DFT results

At the transition-state theory on HSE06-D3(BJ)//r²SCAN+rVV10 level, dicarbonyl(cyclopentadienyl)cobalt adsorbed on OH-terminated amorphous HfO2 (6.7 OH nm⁻²) (1.19 nm² surface unit cell) (remark: not checked against measurements; one patch of a glass that a learned potential made) shows an Arrhenius activation energy of molecular desorption at 250 °C of 1.00 eV, a log10 k_des (k_des in s⁻¹) for desorption of the intact molecule at 150 °C of 6.0, a log10 k_des (k_des in s⁻¹) for desorption of the intact molecule at 250 °C of 8.3, a log10 k_des (k_des in s⁻¹) for desorption of the intact molecule at 350 °C of 9.8 and a log10 k_des (k_des in s⁻¹) for desorption of the intact molecule at 450 °C of 10.9.